Task: estimate the r2SCAN result for BaPt3 in R-3m.
Answer: net magnetic moment 0.0 μB/atom

Task: estimate the r2SCAN result for NaAg2Tl in Pmma, orthorhombic.
Answer: net magnetic moment 0.0 μB/atom

Task: estimate the r2SCAN result for MnNiSi4 in P4/mmm, tetragonal (remark: the magnetic order is undecided).
Answer: net magnetic moment 0.0 μB/atom

Q: What does r2SCAN give for ScAlO3 (scandium aluminate) in Cmc21, orthorhombic?
A: The net magnetic moment is 0.0 μB/atom.

Q: What does r2SCAN+rVV10 give for CsRbCdSnTe4 in P-42c, tetragonal?
A: The net magnetic moment is 0.0 μB/atom.

Q: What does r2SCAN+rVV10 give for AgInTeSe in I212121?
A: The net magnetic moment is 0.0 μB/atom.

Q: What does HSE06+D3 give for HgGeO3 in R-3?
A: The net magnetic moment is 0.0 μB/atom.

Q: What does r2SCAN give for Be3Sn2P4Se in F222, orthorhombic?
A: The net magnetic moment is 0.0 μB/atom.